Calculated properties

Calculations on a surface O atom (bonded to H and Si, and to Hf of the adsorbate; level with the adsorbate-free surface's top heavy atom) beside the adsorbed product of the step O-HfCl3* + O → O-HfOCl2* + Cl (earlier: HfCl4 binds at O-H and loses Cl as HCl) on silanol-terminated SiO$_{2}$ (α-cristobalite, (101) face) with 4.9 single ≡Si–OH sites per nm² (adsorption density 0.61 nm⁻²) with r2SCAN on r2SCAN+rVV10 geometries (remark: the product may have lower forms) yield a Bader effective charge of oxygen in the ground state of -1.42 e and a net Bader charge of the core-ionized oxygen atom, core-hole charge included of -0.87 e.
Calculations on the complex formed by substitutional Ga on the Al site and interstitial O in alpha-Al$_{2}$O$_{3}$ (space group R-3c) (charge state 0) with r2SCAN yield an O Bader charge (one atom, 1.2 Å from the defect center) of -0.84 e, an O Bader charge (one atom, 1.3 Å from the defect center) of -0.89 e, an O Bader charge (one atom, 1.9 Å from the defect center) of -1.60 e, an O Bader charge (one atom, 2.0 Å from the defect center) of -1.57 e, a ⟨q$_{Bader}$⟩ over 2 Al atoms at 2.1 Å from the defect centre of 2.52 e and an O Bader charge (one atom, 2.2 Å from the defect center) of -1.60 e.
With r2SCAN on r2SCAN+rVV10 geometries, we obtain for an O atom (bonded to Mo) of intact adsorbed MoO2Cl2 on HfO$_{2}$(-111) (monoclinic, clean surface) (adsorption density 0.76 nm⁻²) a Bader effective charge of oxygen in the ground state of -0.73 e, a net Bader charge of the core-ionized oxygen atom, core-hole charge included of -0.48 e and a Bader electrons gained by the adsorbate upon core-hole creation (overestimates the charge transfer) of 0.40.